BaO$_4$Pb$_2$Sr in Cmmm, #65
functional: HSE06
avg. distance from Pb to its 6 NNs: 2.636 angstrom